First-principles data

We ran transition-state theory on r2SCAN+rVV10 on the reaction O-H* + MoCl5 → O-MoCl4* + HCl at a full inhibitor layer of butyl(dimethylamino)dimethylsilane (bound by SiMe2(nBu)(NMe2) + H* → SiC6H15* + C2H7N; 2.7 per nm²) on amorphous Al2O3 with 7.2 OH/nm² (1.11 nm² surface unit cell, gas-phase pressure of 10 Pa) (remark: not checked against measurements; a higher saddle may lie on the way; from a constrained structure, not a true saddle; one patch of a glass that a learned potential made; the slab has a lower form; with estimated vibrations) and found that its log10 of the prefactor of the reaction from the adsorbed state in s⁻¹ at 400 °C is 10.3 and its log10 of the rate constant from the adsorbed state in s⁻¹ at 400 °C is -12.1. We ran harmonic transition-state theory on rev-vdW-DF2 on the elementary step Mo(CO)3* + * → Mo(CO)2* + CO* on Mo(321) (remark: this method missed its lab check on barriers) and found that its log10(k1/s⁻¹), forward step, T = 200 °C is 8.6, its log10(k1/s⁻¹), forward step, T = 300 °C is 9.4, its log10(k1/s⁻¹), forward step, T = 400 °C is 9.9 and its lg(k_rev/s⁻¹) at 300 °C, site-normalised, unit coverages is 7.0. When the aqueous cleavage of the Si-O bond of Si(OH)3-OSiH3 (a cluster model of SiO2) by NH3 (3 further explicit waters, etchant at 1 mol/L, associative path) is calculated with r2SCAN-D4/SMD//B3LYP-D4 (remark: this method missed its lab check), the largest free energy barrier at 25 °C measured from the reactants or any preceding minimum is 101.4 kJ/mol and the log10 of the Eyring rate constant per bond (s⁻¹) at 25 °C and 1 M etchant is -5.0. We ran DFT (PBEsol) on the polar Pca2₁ phase of Hf0.5Zr0.5O2 with 6.25 cat.% Al and compensating vacancies on 1.56% of O sites ((001) film, -2% biaxial strain, one Hf15Zr15Al2O63 SQS) (remark: not checked against measurements) and found that its lattice parameter a is 5.126 Å, its b is 4.914 Å and its lattice constant c is 5.109 Å. When a surface Ti atom (bonded to 4 N, and to N of the adsorbate; 0.2 Å below the adsorbate-free surface's top heavy atom; one of 2 alike) beside adsorbed atomic N on bare TiN (100) substrate (surface coverage 0.86 nm⁻²) is calculated with r2SCAN+rVV10 (remark: a bond of the surface opens), the smallest bond length d(Ti–N) is 1.99 Å, the longest Ti–N bond is 2.13 Å and the surface–adsorbate Ti–N bond length is 2.15 Å. When the gas-phase dissociative ionization e⁻ + dmbd → CH3C(CH2)CCH2 + CH3⁺ + 2 e⁻ (parent molecule: 2,3-dimethyl-1,3-butadiene) is calculated with CCSD(T)//ωB97X-D3(BJ), the 0 K thermochemical threshold energy is 13.73 eV. We ran r2SCAN meta-GGA on the SnS monolayer (SnS structure type) (under -1% biaxial strain, relaxed from a polar initial structure) (remark: not checked against measurements) and found that its armchair lattice constant is 4.440 Å, its zigzag lattice parameter azz is 3.907 Å, its vertical centre-to-centre distance between the highest and lowest atoms is 2.97 Å, its polar displacement of the metal atoms along the armchair direction is 0.481 Å, its 2D in-plane polarization Pin is 380 pC/m and its effective charge per metal atom averaged over the polar displacement is 4.3 e. We ran r2SCAN meta-GGA on an O atom (bonded to 1 In, 1 Ga and 1 Zn; 2.75 Å from the defect) at interstitial H (charge -1; as H on metal; nearest metals Ga at 1.5 Å, Zn at 2.5 Å, In at 2.6 Å, Zn at 2.9 Å and In at 3.3 Å) in a-InGaZnO4 (cooling rate 270 K/ps) (remark: such values missed their lab check; a learned potential made the glass; usually not the lowest form at this charge) and found that its ¹⁷O QCC (C_Q) is -5.83 MHz and its electric-field-gradient (EFG) asymmetry η is 0.66. We ran ωB97X-D3(BJ) on gaseous ZrCl4(OH2)⁺ (doublet, cation of: aquatetrachlorozirconium) and found that its zero-point energy correction is 0.815 eV, its lowest harmonic wavenumber ν̃_min is 40 cm⁻¹ and its harmonic wavenumber of the highest-frequency mode is 3848 cm⁻¹. We ran PBEsol at r2SCAN's lattice on a pair made of substitutional carbon and a silicon vacancy (C_{Si}–Vac_{Si}) in Si (charge -2, C1 but nearly Cs symmetry, local vibrational mode: the highest of 2) (remark: the ground state's spin is unsure) and found that its harmonic frequency calculated in the 64-atom host supercell with one k-point is 774 cm⁻¹. We ran detailed balance with unit sticking on optB88-vdW//rev-vdW-DF2 on Al(CH3)2F adsorbed on the W (110) facet (remark: the same calculation in rev-vdW-DF2 missed its lab check on binding energies; a bond is so stretched that an adsorbate may be little more than its pieces; some starts fell apart, so it may be short-lived) and found that its log10 of the rate constant for desorption in s⁻¹ at 200 °C is 0.1, its log10 of the rate constant for desorption in s⁻¹ at 300 °C is 3.3 and its log10 of the rate constant for desorption in s⁻¹ at 400 °C is 5.6. We ran detailed balance with unit sticking on optB88-vdW//rev-vdW-DF2 on SiHF3 on the Si-terminated PtSi(011) surface (axes b < a < c) (remark: the same calculation in rev-vdW-DF2 missed its lab check on binding energies) and found that its log10 of the rate constant for desorption in s⁻¹ at 200 °C is 12.5, its log10 of the rate constant for desorption in s⁻¹ at 300 °C is 12.8 and its log10 of the rate constant for desorption in s⁻¹ at 400 °C is 13.0. When a parallel-plate capacitor of wurtzite-type AlN(0001) with both Ag(110) plates grounded (idealized single-domain stack with sharp interfaces, film of 8 cation planes, its in-plane lattice imposed on cubic close-packed Ag) is calculated with LDA on r2SCAN+rVV10 geometries (remark: the same calculation in r2SCAN+rVV10 missed its lab check; the electrode is strained by up to 7.0%; an electrode reconstructed; includes any change in the interface's bonding), the n-type Schottky barrier for P away from the electrode relative to P toward it is 1.29 eV. We ran DD-PBE0 on HSE06 geometries on C on Si's site next to C on Si's site in α-quartz SiO2 [P3221] (charge +1, spin 1/2, about C1 symmetry, nucleus: Si with 4 O at 1.61 Å, 4.11 Å from the atom with the most spin) and found that its N↑ − N↓ in the atom's Voronoi cell is 0.001 electrons. When a vacancy of O at the 180° domain wall on (010) in polar orthorhombic (Pca21) Hf0.5Zr0.5O2 (with the tetragonal pattern kept and the polar layers in register, cations ordered in planes that alternate along c, at +1% biaxial strain across the polar axis, charge 0, defect at (0.25, 0.75, 0.25) of the non-polar parent's cell, 3-fold O site, one defect per 53 Å² of wall) is calculated with PBEsol on r2SCAN+rVV10 geometries (remark: not checked against measurements), the Eb to the domain wall (positive if attractive) is 0.068 eV and the absolute difference in defect energy between the two domains is 0.014 eV. We ran r2SCAN+rVV10 on a C atom (bonded to H and 2 C; one of 5 alike) of intact adsorbed aniline on amorphous HfO2 with 6.7 OH groups/nm² (surface coverage 0.84 nm⁻²) (remark: one small patch, and a learned potential made the glass) and found that its C–H bond length is 1.09 Å, its internuclear distance of the carbon-carbon bond is 1.39 Å and its vertical position with respect to the top non-H surface atom prior to adsorption is 0.3 Å. When a Zn atom (neighbours O at 1.88, 1.88 and 1.97 Å; nearest metal Zn at 2.84 Å; 2.76 Å from the defect) at an O vacancy (charge +2; the missing O was bonded to 1 In and 3 Zn; nearest metals In at 2.1 Å, Zn at 2.3 Å, Zn at 2.5 Å, Zn at 2.8 Å and Ga at 3.4 Å) in amorphous indium gallium zinc oxide with an atomic ratio of In:Ga:Zn = 1:1:2 is calculated with HSE06 on r2SCAN geometries (remark: such values missed their lab check; a learned potential made the glass), the ⁶⁷Zn NQCC (C_Q) is 54.9 MHz and the electric-field-gradient (EFG) asymmetry η is 0.18. When the etch reaction Ru(s) + 2 HCl(g) + 3 CO(g) → RuCl2(CO)3(g) + H2(g) of Ru (bulk) [P63/mmc] is calculated with rev-vdW-DF2//r2SCAN+rVV10 (remark: only r2SCAN+rVV10 has a lab check's verdict), the net reaction energy per atom removed is -2.23 eV. We ran r2SCAN+rVV10 on PCl3 on bare CoSi2(111) terminated by a Si-Co-Si trilayer (adsorbed without dissociation, 0.91/nm²) (remark: at best metastable, as a reacted form is lower in r2SCAN+rVV10) and found that its total Bader charge summed over the adsorbate atoms, net of nuclear charge is -0.13 e and its change in work function on adsorption (ΔΦ) is -0.15 eV. We ran DFT-LDA on wurtzite-type GaN with antimony substituted on 33.3% of the cation sites (zero external stress, random alloy modelled by one Ga32Sb16N48 SQS, no domain walls) (remark: not checked against measurements) and found that its elastic modulus C11 is 220 GPa, its elastic modulus C12 is 92 GPa, its elastic modulus C13 is 95 GPa, its elastic modulus C33 is 166 GPa and its elastic modulus C44 is 48 GPa. When interstitial molybdenum (Mo_{i}) in baddeleyite (ZrO2) is calculated with HSE06 hybrid DFT (remark: a lower state may be missing; this method missed its lab check on levels), the 0–0 transition energy for hole capture starting from charge state +2 is 2.84 eV, the structural relaxation energy after a defect of charge +2 captures a hole is 1.42 eV, the mean phonon energy ħω for hole capture at q = +2 is 45 meV, the classical activation barrier to radiationless hole capture at a centre of charge +2 is 0.36 eV, the peak photon energy emitted if hole capture by the +2 charge state is radiative is 1.42 eV and the emission bandwidth at room temperature for hole capture by a center of charge +2 is 0.71 eV. We ran r2SCAN ΔSCF on HSE06 geometries on an O atom (bonded to 2 Si at 1.58 to 1.80 Å with an angle of 132°; 0.0 Å from the defect's centre; 5.8 Å into the amorphous SiO2 from the interface) at an O dangling bond (backed by one Si) (charge -1; 5.8 Å into the amorphous SiO2 from the interface) in a stack of SiO2 layer on the (110) surface of silicon (remark: atoms' shifts narrowly missed their lab check; one small model of the interface; atoms move off their sites) and found that its ΔBE (O 1s, same atom, with defect minus without) is -2.83 eV. We ran ωB97X-D3(BJ) on gaseous Ni(CO)⁺ (doublet, cation of: carbonylnickel) and found that its zero-point energy correction is 0.203 eV. When the reaction Zr(CF3COO)* + 3 F* → Zr vacancy + ZrF3(CF3COO)(g) at a top Zr atom (originally bonded to 6 F) on beta-ZrF4 (100) (lateral cell area of 1.54 nm²) is calculated with ωB97M-V//r2SCAN+rVV10 (remark: not checked against measurements), the energy change on desorption of the etch product is 4.18 eV. When the gas-phase ion-pair formation e⁻ + ZrF2(NMe2) → ZrF(NMe2)⁺ + F⁻ + e⁻ is calculated with PBE0-D3(BJ)//ωB97X-D3(BJ) (remark: not checked against measurements), the 0 K thermochemical threshold energy is 9.72 eV. When the aqueous cleavage of the B-O bond of B(OH)2-OB(OH)2 (a cluster model of B2O3) by HF with H3O⁺ (3 further explicit waters, etchant at 1 mol/L, its parts already together, associative path) is calculated with LC-ωPBE-D3(BJ)/SMD//B3LYP-D4 (remark: this method missed its lab check; in ωB97M-V/SMD it lies below a neighboring minimum, so is no barrier from that side), the relative Gibbs energy of TS2 (2 H transfers, 25 °C, separated reactants = 0) is 20.0 kJ/mol. When Th at the fcc Ir Σ9 (114)[1-10] symmetric tilt GB (solute coverage of one atom per 1.25 nm²) is calculated with r2SCAN meta-GGA (remark: only its sign was checked against measurements; the parted cell's thin grains changed as it relaxed), the Δ(2γ_int) per solute atom in the Rice-Wang model, solute in the as-cleaved position (negative = embrittling) is -1.32 eV and the change in work of separation per unit area (solute left in its as-cleaved position) is -0.17 J m⁻². We ran PBE0-D3(BJ)//ωB97X-D3(BJ) on the gas-phase ion-pair formation e⁻ + AlHMe → AlH⁺ + CH3⁻ + e⁻ (remark: not checked against measurements) and found that its 0 K thermochemical threshold energy is 10.27 eV. When the gas-phase reaction CH3CH(CH3)CH(CH3)CH3 → CH3CH(CH3)CHCH3 + CH3 is calculated with a collision-limit estimate on PBE0-D3(BJ) with Lindemann falloff (remark: not checked against measurements), the log k upper limit (base 10, k in s⁻¹) at 300 °C and 100 Pa N2 is -11.8. We ran HSE06 (partly with r2SCAN force constants) + Boltzmann transport (3- and 4-phonon and isotope scattering) on InAs (relaxation time approximation (RTA), T = 300 K) and found that its phonon mean free path at 10% cumulative thermal conductivity is 33 nm, its phonon mean free path at 50% cumulative thermal conductivity is 420 nm and its phonon mean free path at 90% cumulative thermal conductivity is 2400 nm. When the V_Ta–H complex in TaN [P-62m, no. 189] (energetically most favorable Ta site) is calculated with RPBE on rescaled r2SCAN geometries (remark: not checked against measurements), the log₁₀(N_vac/N_host) for a trapped H fraction of 0.5 at T = 100 °C is -17.1, the log₁₀(N_vac/N_host) for a trapped H fraction of 0.5 at T = 400 °C is -9.8 and the log₁₀(N_vac/N_host) for a trapped H fraction of 0.5 at T = 800 °C is -6.5. When aqueous [HfCl2(H2O)5]²⁺ (pentagonal bipyramidal, singlet) is calculated with ωB97M-V/SMD//B3LYP-D4 with 12 explicit outer waters, the net IAO charge on the outer-sphere waters is 0.81 e.